First-principles data

formula  method  remark  0 K thermochemical limit for the reaction [eV]
the gas-phase dissociative electron attachment e⁻ + IrF2(NH2) → IrF2⁻ + NH2  r2SCAN-D4//ωB97X-D3(BJ)  not checked against measurements  0.14